Simulation summary

1. GeSe, sheet, two layers, parallel, Ge over Ge: rev-vdW-DF2 computed minimum direct band gap 1.675 eV